[PBEsol ΔSCF on r²SCAN+rVV10 geometries] clean Mo(110), surface Mo atom (bonded to 10 Mo, and to C of the adsorbate; level with the adsorbate-free surface's top heavy atom; one of 4 alike) beside intact adsorbed Ru(EtCp)2, areal coverage of 0.89 per square nanometer (remark: its lab check passed, but had no case like this; partly dissociated, with a bond stretched by over 18%): core-level Mo 3d5/2 binding energy (from the Fermi level, calibrated to one measured line) = 227.74 eV, core-level Mo 3d5/2 binding-energy shift (relative to the substrate's own line) = -0.16 eV